| formula | symmetry | system | theory | result |
|---|---|---|---|---|
| La2Ag2Al3 | C2/m, No. 12 | Pb_Al (5-fold site), 1 out of 12 | TM | DOS within ~0.4 eV of EF 0.622 states/eV per atom |
| ScV2AlO6 | R3, No. 146 | Si_Al, 1 out of 4 | HISS | DOS within ~0.4 eV of EF 0.000 states/eV per atom; total magnetization of the cell 17 μ_B; maximum site-projected spin moment 2.322 μ_B |
| Sc6Sn2O | P-3m1, No. 164 | neutral Sc_Sn, 27-atom simulation cell | r2SCAN-L | DOS within ~0.4 eV of EF 1.064 states/eV per atom |
| Ag2CuSbTe4 | I-42m, No. 121 | - | PBEsol | DOS within ~0.4 eV of EF 0.467 states/eV per atom |